an AlCo2Si2(10-10) slab (P-3m1, no. 164) (13.5 Å film) was studied in SevenNet-l3i5 (machine-learned potential), where its surface energy γ equals 1.99 J m⁻².
Within GGA-PBEsol, Rh3Ni4 (I4/mmm) is found to have a net magnetization of 0.50 Bohr magnetons per atom.
Within GGA-PBEsol, a Cu2YCaGe2(11-20) slab (P-3m1, no. 164) (4.2 Å film) is found to have a work function of 3.38 eV.
Within OFR2, VZr6Sb2 (P-62m, no. 189) is found to have a formation energy of -0.47 eV per atom.
Within GGA-PBEsol, an AuNaSe2(010) slab (P21/c, no. 14) (4.2 Å film) is found to have an electron affinity of 3.63 eV.
The (010) surface of Pb5Sn2S7 (P-1) (13.0 Å film) was studied in r²SCAN, where its electron affinity equals 3.37 eV.
The Cu_i× defect in InK3Cl6 (R-3, no. 148) (30-atom cell, from the pure elements) was studied in GGA-PBEsol, where its defect formation enthalpy ΔH_f equals 1.78 eV.
The Ga_Ge defect in wurtzite-derived magnesium germanium nitride (1 in 8) was studied in r2SCAN+D3(BJ), where its net spin magnetic moment per cell equals 0.926 Bohr magnetons and its largest local spin magnetic moment μ_spin equals 0.193 Bohr magnetons.
Within PET-MAD-S 1.6 (machine-learned potential), the Vac_Sn× defect in SnAlV6 (Pm-3, no. 200) (32-atom cell, from the pure elements) is found to have a defect formation enthalpy ΔH_f of 3.45 eV.
The (100) surface of Al2PAs (Pmn21) (9.8 Å film) was studied in r²SCAN, where its IP equals 5.87 eV.
Within r²SCAN, the Mn_Co defect in CoAuO2 (P63/mmc, no. 194) (1 in 8) is found to have a net spin magnetic moment per cell of 4 Bohr magnetons and a largest local spin magnetic moment μ_spin of 3.425 Bohr magnetons.
The Ga_Al× defect (site 1 of 3) in Al3Ga2ScN6 (P3m1, no. 156) (36-atom cell) was studied in HSE, where its calculated largest spacing between adjacent energy levels near the Fermi level equals 4.018 eV and its calculated energy gap between occupied and unoccupied states equals 4.018 eV.
The V_Ga× defect (site 2 of 3) in Ga8PdMg2 (P4/mmm, no. 123) (33-atom cell, from the pure elements) was studied in r²SCAN, where its defect formation enthalpy ΔH_f equals 0.42 eV.
AlCu2BS4 (C2, no. 5) was studied in rMS-RPBEl, where its strong optical absorption onset E_onset at 10 μm⁻¹ equals 3.102 eV, its optical reflectivity at a wavelength of 589 nm equals 23.63 %, its refractive index at a wavelength of 589 nm equals 2.892, its k at 589 nm equals 0.002, its refractive index at a wavelength of 193 nm equals 2.757 and its k at 193 nm equals 1.233.
Within r²SCAN, the (010) surface of Sc4GaN5 (Immm) (4.5 Å film) is found to have an IP of 3.86 eV.
The Br_F defect in ZnPbRb2F6 (Fm-3m, no. 225) (1 in 24) was studied in r²SCAN, where its d_avg (doped site to nearest atom) equals 2.356 Å and its volume change per atom equals 4.260 %.